Y3Pd2Zn4 [#12]; DFT-PBEsol; formation energy from the elements: -0.6 eV/atom
Sr4In2N [#141]; DFT (r2SCAN); electronic DOS in a window of about ±0.4 eV centered on the Fermi energy: 0.410 states/eV per atom
Y2Ni4AlSi3 [#115], +1.6% biaxial strain in the (001) plane; PBEsol+DMFT; largest screened d-shell local moment in the paramagnetic phase: 0.077 μB; maximum equal-time d-shell moment: 1.006 μB; quasiparticle mass enhancement 1/Z: 1.142
Ta3Zr2Fe2 [#12], -1.2% biaxial strain in the (001) plane; PET-OMAD-S (machine-learned potential); average volume per atom: 17 A^3/atom
Mn6ZnSnN2 [#123]; DFT (r2SCAN); electronic DOS in a window of about ±0.2 eV centered on the Fermi energy: 0.473 states/eV per atom; spin polarisation near the Fermi level: -48.35 %; highest spin moment of any atom: 3.502 μB
Sr4Ni3PtIn4 [#6]; DFT-PBEsol; formation energy from the elements: -0.4 eV/atom
TiPtS3Se [Pm]; hybrid DFT (HSE06); computed minimum vertical band gap: 1.513 eV
NbNiSi [#44]; PBEsol+DMFT; largest screened d-shell local moment in the paramagnetic phase: 0.100 μB; maximum equal-time d-shell moment: 1.736 μB; quasiparticle mass enhancement 1/Z: 1.190
Ti3NiS6 [#148], +1.6% biaxial strain in the (0001) plane, other dimensions held; AM05; electronic DOS in a window of about ±0.2 eV centered on the Fermi energy: 0.362 states/eV per atom; strain energy: 5.238 meV/atom; average of the two in-plane principal stresses (tension taken as positive): 2.966 GPa
Ca3W2N6 [#139], -1% biaxial strain in the (001) plane; hybrid DFT (HSE06); computed band gap: 0.0 eV
Rh8FeCo [#65]; DFT-PBEsol; magnetic moment: 0.4 μB per atom
sudburyite (PdSb) [P63/mmc]; DFT-PBEsol (remark: doubtful: differences from other cells or methods may come from unequal k-meshes, smearings or other settings); shear modulus (VRH average): 34.51 GPa; VRH Young's modulus: 94.61 GPa; elastic stiffness coefficient c11: 159.6 GPa; elastic stiffness coefficient c12: 114.4 GPa; elastic stiffness coefficient c13: 90.96 GPa; elastic stiffness coefficient c33: 187.7 GPa
lanthanum orthoniobate [#141], on the lattice of LuNbO4; DFT (r2SCAN) (remark: doubtful); harmonic average of the effective mass of holes over crystal directions: 1.539 m_e
ordered Ga0.5Al0.5N [#8], +1.5% biaxial strain in the (100) plane, other dimensions held; DFT (LDA); computed band gap: 2.8 eV
Ge2Si5C [P3m1], at 3 GPa; LAK; electronic DOS in a window of about ±0.2 eV centered on the Fermi energy: 0.052 states/eV per atom
Pt5PdS12 [#12]; rev-vdW-DF2; electron effective mass m*: 0.29 m_e